Computed values

With optB88-vdW//rev-vdW-DF2, we obtain for decomposition of surface-bound BHOC(CH3)(CHC(CH3)(O)) to adsorbed acetylacetonate and adsorbed BH on rhodium (211) (acac: acetylacetonate) (remark: not checked against measurements; a bond is so stretched that an adsorbate may be little more than its pieces) a reaction energy for separately adsorbed reactants and products of -0.06 eV. Calculations on the reaction MoBr* → Mo* + Br* on Mo(321) with optB88-vdW//rev-vdW-DF2 (remark: this method puts whole depositions too far uphill) yield a reaction energy for separately adsorbed reactants and products of -0.04 eV. Calculations on the reaction CO* → C* + O* on Ru(0001) precovered with 5.9 CO per nm² (1.02 nm² cell) with optB88-vdW//rev-vdW-DF2 (remark: not checked against measurements) yield a reaction energy for separately adsorbed reactants and products of 0.01 eV. Calculations on the reaction [C2H2O2]H* + RuO4 → [C2H2O2]ORuO2(OH)* at a full inhibitor layer of acetic acid (bound by AcOH + OH* → C2H3O2* + H2O; 0.7 per nm²) on methyl-functionalized amorphous SiO2 (model of SiOCH) with 2.8 Si-CH3/nm² and 1.4 OH/nm² (1.45 nm² supercell) with HSE06-D3(BJ)//r2SCAN+rVV10 (remark: not checked against measurements; one patch of a glass that a learned potential made; the slab may have a lower form) yield a ΔE_rxn (separated reactants → adsorbed products) of -1.65 eV. Calculations on the surface reaction CH2C(CH)O_ads → CH2CO_ads + CH_ads over Ir(111) with rev-vdW-DF2 (remark: not checked against measurements) yield a reaction energy for separately adsorbed reactants and products of -0.79 eV.